ordered Mg0.2Cd0.8Se0.4Te0.6 [Cm]; HISS; calculated smallest direct gap 1.937 eV; hole mass (harmonic mean over directions) 0.330 m_e
silver(I) permanganate (AgMnO4) [P2_1/c], (010) surface plane, 4.2 Å film; HSE12s; calculated smallest direct gap 2.359 eV
ordered Mg0.25Hg0.75Se0.25Te0.75 [R3m], (11-20) surface plane, 9.1 Å film; HSE06; calculated smallest direct gap 1.643 eV
LaSrAsS [R3m], (11-20) surface plane, 8.6 Å film; GW (G0W0@PBEsol); calculated smallest direct gap 2.226 eV
Re2SSe2Te [P-1], sheet, 2 layers; GW (G0W0@r2SCAN); calculated smallest direct gap 2.023 eV
La2GeS5 [Pbam], (100) surface plane, 7.7 Å film; HSE12; calculated smallest direct gap 1.702 eV
tetragonal yttrium orthoniobate [I4_1/a], (001) surface plane, 5.4 Å film; HSE06; calculated smallest direct gap 5.945 eV; vs measured: bulk YNbO4 (C2/c): band gap 4.1 eV
IrScO4 [P2_1/c], (001) surface plane, 3.5 Å film; HISS; calculated smallest direct gap 2.643 eV